DFT results

reactant complex of the gas-phase ligand exchange MoCp2Cl2 + BH3 → MoHCp2Cl + BH2Cl, singlet by ωB97X-D3(BJ) -> d(B–Cl) for the bond formed by the reaction 2.02 Å, Mayer bond order of the new B–Cl bond made by the reaction 0.63